Task: estimate the DFT (PBEsol) result for Br₂Cl₄Tl₂W (C2/m, monoclinic).
Answer: electronic DOS in a window of about ±0.4 eV centered on the Fermi energy 0.763 states/eV per atom

Q: What does BEEF-vdW give for silver on the gold site (site 1 of 2) in Au₃V (I4/mmm, tetragonal) (1 in 24)?
A: The electronic DOS in a window of about ±0.4 eV centered on the Fermi energy is 0.885 states/eV per atom, the total spin moment m_s of the cell is 0.026 μB and the maximum local spin moment is 2.394 μB.

Task: estimate the hybrid DFT (HSE06) result for neutral indium on the strontium site (5-fold site) in Ba₂In₅SnSr₃ (P6̄m2, hexagonal) (33-atom cell).
Answer: electronic DOS in a window of about ±0.4 eV centered on the Fermi energy 0.375 states/eV per atom

Task: estimate the HSE12s result for Co₄Hf₅Nb₂V (I4/mmm, tetragonal).
Answer: electronic DOS in a window of about ±0.4 eV centered on the Fermi energy 0.509 states/eV per atom, spin polarization near the Fermi level 10.96 % and maximum local spin moment 1.743 μB

Q: What does OFR2 give for CdPd₃ (Pm3̄m, cubic)?
A: The electronic DOS in a window of about ±0.4 eV centered on the Fermi energy is 0.879 states/eV per atom.

Task: estimate the DFT (r2SCAN) result for V substituting for Ti in TiNbCo5Al (P4/mmm) (1 in 4).
Answer: electronic DOS in a window of about ±0.4 eV centered on the Fermi energy 0.524 states/eV per atom, spin polarization near the Fermi level -2.03 %, total spin moment m_s of the cell 4.309 μB and maximum local spin moment 1.320 μB

Q: What does vdW-DF2 give for neutral tungsten on the vanadium site in Si₆V₂W (C222, orthorhombic) (36-atom cell)?
A: The electronic DOS in a window of about ±0.4 eV centered on the Fermi energy is 0.382 states/eV per atom.

Q: What does TM give for a neutral phosphorus vacancy in CaPPt (P3̄m1, trigonal) (54-atom cell)?
A: The electronic DOS in a window of about ±0.4 eV centered on the Fermi energy is 0.515 states/eV per atom.

Task: estimate the DFT (LDA) result for InO₂Ti (C2/m, monoclinic).
Answer: electronic DOS in a window of about ±0.4 eV centered on the Fermi energy 0.815 states/eV per atom

Task: estimate the HSE12s result for ErRuAuSn (I-4m2).
Answer: electronic DOS in a window of about ±0.4 eV centered on the Fermi energy 0.445 states/eV per atom, spin polarization near the Fermi level -0.34 % and maximum local spin moment 3.045 μB

Q: What does BLYP give for Au₂O₈SSe (P4̄, tetragonal) (remark: doubtful: the average over energy may be far from the value at the Fermi level itself, and can even change the other way)?
A: The electronic DOS in a window of about ±0.4 eV centered on the Fermi energy is 0.435 states/eV per atom.

Task: estimate the GFN1-xTB (tight binding) result for 4H-NbSe2 (P-6m2).
Answer: electronic DOS in a window of about ±0.4 eV centered on the Fermi energy 1.115 states/eV per atom

Q: What does N12 give for molybdenum on the tungsten site (next to 8 W) in TaW₃ (P4/mmm, tetragonal) (1 in 24)?
A: The electronic DOS in a window of about ±0.4 eV centered on the Fermi energy is 0.417 states/eV per atom.

Q: What does vdW-DF-cx give for neutral hafnium on the aluminum site (site 2 of 4) in Al₈HfSc₃ (Cm, monoclinic) (36-atom cell)?
A: The electronic DOS in a window of about ±0.4 eV centered on the Fermi energy is 0.587 states/eV per atom.

Task: estimate the hybrid DFT (HSE06) result for a neutral palladium vacancy in GePdTe (P2₁3, cubic) (24-atom cell).
Answer: electronic DOS in a window of about ±0.4 eV centered on the Fermi energy 0.273 states/eV per atom

Task: estimate the DFT (PBEsol) result for MoNi₇ (Fm3̄m, cubic).
Answer: electronic DOS in a window of about ±0.4 eV centered on the Fermi energy 1.390 states/eV per atom, spin polarization near the Fermi level -19.45 % and maximum local spin moment 0.687 μB

Task: estimate the MS1 result for Zr4C2N (Cmmm).
Answer: electronic DOS in a window of about ±0.4 eV centered on the Fermi energy 0.312 states/eV per atom

Task: estimate the DFT (PBEsol) result for a neutral Mo-on-Ti antisite in TiMoCo6 (Pmm2) (32-atom cell).
Answer: electronic DOS in a window of about ±0.4 eV centered on the Fermi energy 1.212 states/eV per atom, spin polarization near the Fermi level -8.38 %, total spin moment m_s of the cell 8.949 μB and maximum local spin moment 0.617 μB

Q: What does r²SCAN+SOC give for cobalt on the nickel site in NiPtV₆ (Pm3̄, cubic) (1 in 4)?
A: The electronic DOS in a window of about ±0.4 eV centered on the Fermi energy is 1.160 states/eV per atom.

Q: What does DFT (LDA) give for a neutral gallium vacancy (site 3 of 3) in As₂BGa₃N₂ (Cm, monoclinic) (32-atom cell)?
A: The electronic DOS in a window of about ±0.4 eV centered on the Fermi energy is 0.123 states/eV per atom.

Q: What does TASK give for NTi₃Zn (P6₃/mmc, hexagonal)?
A: The electronic DOS in a window of about ±0.4 eV centered on the Fermi energy is 0.387 states/eV per atom.

Q: What does r²SCAN+rVV10 give for chlorine on the carbon site (site 1 of 2) in C₄OTi₅ (R3̄m, rhombohedral) (1 in 16)?
A: The electronic DOS in a window of about ±0.4 eV centered on the Fermi energy is 0.306 states/eV per atom.

Q: What does optPBE-vdW give for neutral iridium on the silver site (site 2 of 3) in Ag₅IrSc₆ (C2/m, monoclinic) (36-atom cell)?
A: The electronic DOS in a window of about ±0.4 eV centered on the Fermi energy is 0.820 states/eV per atom.

Q: What does DFT (PBEsol) give for La₂O₂Sn₃Y₄ (I4/mmm, tetragonal)?
A: The electronic DOS in a window of about ±0.4 eV centered on the Fermi energy is 0.543 states/eV per atom, the modulus of rigidity (Hill average) is 42.73 GPa, the Young's modulus (Voigt–Reuss–Hill average) is 107.9 GPa, the single-crystal elastic constant C11 is 135.9 GPa, the single-crystal elastic constant C12 is 67.00 GPa and the single-crystal elastic constant C13 is 36.08 GPa.